PBEsol predicts that Ti3Mo2Ni in P4/mmm has a density of states within about 0.4 eV of the Fermi energy of 1.069 states/eV per atom.

PBEsol gives CaPb2Te3(0 1 0) in Immm (film thickness 9.6 Å) a theoretical band gap of 1.0 eV.

PBEsol gives Sc5Ru4Rh in P4/mmm a formation energy per atom of -0.6 eV per atom.

PBEsol predicts that BaMg2As2 in I4/mmm has a volume per atom of 25 Å³/atom.

r2SCAN predicts that orthorhombic LaInO3 in Pnma has a formation energy per atom of -2.8 eV per atom.

PET-MAD-S 1.6 (machine-learned potential) gives Nb4ZnSnC2 in P-6m2 a volume per atom of 15 Å³/atom.

PET-OMAD-S (machine-learned potential) predicts that a neutral vacant Y site (next to 2 Bi, 6 Mg and 6 Y) in Mg5Y6Bi in Immm (supercell size: 24 atoms, reference: pure elements) has a formation energy of 1.4 eV.

PET-OMat-S (machine-learned potential) predicts that Ni3Cu2Al in P-3m1 (remark: without LO-TO splitting) has a highest Γ-point phonon frequency of 328 cm⁻¹.

HISS predicts that a neutral interstitial Cu atom in Sr2MnGaO5 in Ima2 (36-atom supercell) has a net spin magnetic moment per cell of 17 μ_B and a maximum site-projected spin moment of 3.817 μ_B.

r2SCAN gives Co2Pd3Ni3 in Cm a density of states within about 0.4 eV of the Fermi energy of 1.000 states/eV per atom, a spin polarization around the Fermi energy of -71.95 % and a maximum site-projected spin moment of 2.114 μ_B.

PET-OMat-S (machine-learned potential) gives Cs3Rb2CuSb2 in R-3m a B0 of 13 GPa.

PBEsol+DMFT gives YPdNiIn in F-43m a maximum PM-phase persistent d-shell moment of 0.121 μ_B, a maximum equal-time d-shell moment of 0.991 μ_B and a quasiparticle mass enhancement factor m*/mb of 1.247.

r2SCAN predicts that Ge substituting for Al (10-fold site) in Hf2TiRh2NiAl3 in Amm2 (1 in 9) has a density of states within about 0.4 eV of the Fermi energy of 0.430 states/eV per atom.

MS1 predicts that Ca3Mg7Ag4 in C2/m has a density of states within about 0.4 eV of the Fermi energy of 0.508 states/eV per atom.

HSE06 predicts that the (100) surface of NbPd4 in I4/m (6.2 Å film) has a density of states within about 0.2 eV of the Fermi energy of 0.524 states/eV per atom.

r2SCAN gives In substituting for V in A15 V3Ge in Pm-3n (1 in 24) a density of states within about 0.4 eV of the Fermi energy of 0.914 states/eV per atom.

r2SCAN predicts that Cu2CdGeSSe3(0 1 0) in Cm (film thickness 12.0 Å) has an ionization energy of 5.5 eV.

LAK gives Li6AsPS2Se6 in Cm (remark: doubtful: it includes the strain energy of another functional's geometry) a mixing energy relative to Li3PSSe3 and Li3AsSSe3 in the Cm structure of 0.703 meV atom⁻¹.

MACE-MPA-0 (machine-learned potential) gives AgMnZrS4 in Imma (remark: not the ground state) a G_VRH of 16.63 GPa, a Young's modulus (Voigt–Reuss–Hill average) of 46.12 GPa, a frequency of the highest optical mode at Γ in the computed cell of 344.6 cm⁻¹, a νH of 0.387, a polycrystalline P-wave velocity of 4.584 km s⁻¹ and a polycrystalline shear wave velocity of 1.972 km s⁻¹.

r²SCAN-L predicts that neutral Mo on the Ir site in MoIrSi in Pnma (supercell size: 24 atoms, reference: pure elements) (remark: doubtful: it includes the strain energy of another functional's geometry) has a formation energy of 1.4 eV.

r2SCAN gives Nb3Hf2VGeSi2 in Amm2 a volume per atom of 17 Å³/atom.

PET-OMAD-S (machine-learned potential) predicts that WTi2VC4(0 1 0) in C2/m (film thickness 7.5 Å) has a specific surface energy of 3.4 J m⁻².

PBEsol+DMFT gives a neutral interstitial Ar atom in GdMnGe2O7 in Cmme (44-atom supercell) a maximum PM-phase persistent d-shell moment of 3.910 μ_B and a maximum equal-time d-shell moment of 3.987 μ_B.

TASK predicts that Zn replacing Au in Cs3Au2I in P4/mmm (12.5% Zn doping) has a maximum site-projected spin moment of 0.062 μ_B.